DFT results

Compound  Symmetry  Case  Functional  Result
tetragonal ZrPd5In4(1 0 1) surface  P4/mmm  t_film = 13.0 Å  PET-MAD-S 1.6 (machine-learned potential)  surface energy 1.37 J/m^2
ZrNb2C3  Immm  neutral N interstitial, 30-atom cell  r2SCAN  N(E) within ~0.4 eV of E_F 0.297 states/eV per atom